Calculated properties

SiO2 (amorphous) on Ga2O3(010) (β phase), O atom (bonded to 4 Ga at 1.82 to 2.18 Å; 2.3 Å into the β-Ga2O3 from the interface) in a stack; HSE (remark: one small model of the interface); ground-state intrinsic atomic orbital charge q_IAO of O -0.76 e
HfO2/SiO2 on Si0.75Ge0.25(001) strained to Si, O atom (bonded to 1 Si at 1.61 Å and 1 Sb at 1.96 Å with an angle of 151°; bonded to the added Sb; 0.1 Å into the amorphous SiO2 from the Si0.75Ge0.25/SiO2 interface at the channel's lower face) at a Si dangling bond (backed by two Ge and one O) with Sb in place of the Si (charge 0; at the Si0.75Ge0.25/SiO2 interface at the channel's lower face) in a stack; HSE (remark: one small model of the interface; the alloy is an ordered stand-in); ground-state intrinsic atomic orbital charge q_IAO of O -0.92 e
Si(001)/nitrided SiO2/HfO2 stack, O atom (bonded to 2 Si at 1.65 to 1.67 Å and 1 Hf at 2.49 Å; 2.7 Å into the amorphous SiO2 from the SiO2/HfO2 interface nearest the channel's lower face) in a stack; HSE (remark: one small model of the interface); ground-state intrinsic atomic orbital charge q_IAO of O -0.90 e
Si4O5N2 on Si(001), O atom (bonded to 2 Si at 1.61 to 1.65 Å with an angle of 140°; 3.2 Å from the defect's centre; 0.5 Å into the amorphous Si4O5N2 from the interface) at interstitial H (charge -1; 0.7 Å into the Si from the interface) in a stack; HSE (remark: one small model of the interface); ground-state intrinsic atomic orbital charge q_IAO of O -0.89 e
Al2O3 on In-terminated InAs(001), O atom (bonded to 4 Al at 1.76 to 2.21 Å; 3.1 Å into the amorphous Al2O3 from the interface) in a stack; HSE (remark: one small model of the interface); ground-state intrinsic atomic orbital charge q_IAO of O -0.89 e
SiO2 on the polar faces of 4H-SiC, O atom (bonded to 2 Si at 1.60 to 1.61 Å with an angle of 144°; 5.6 Å into the amorphous SiO2 from the interface at the Si face (0001) of 4H-SiC) in a stack; HSE (remark: one small model of the interface); ground-state intrinsic atomic orbital charge q_IAO of O -0.93 e
SiO2 on Si(111), O atom (bonded to 2 Si at 1.64 Å with an angle of 122°; 2.6 Å from the defect's centre; 2.6 Å into the amorphous SiO2 from the interface) at an O vacancy (charge 0; 2.2 Å into the amorphous SiO2 from the interface) in a stack; HSE (remark: one small model of the interface); ground-state intrinsic atomic orbital charge q_IAO of O -0.92 e
monoclinic-phase (001) HfO2 on top of a-SiO2, O atom (bonded to 2 Si at 1.61 to 1.62 Å with an angle of 130°; 6.7 Å into the amorphous SiO2 from the interface) in a stack; HSE (remark: one small model of the interface); ground-state intrinsic atomic orbital charge q_IAO of O -0.93 e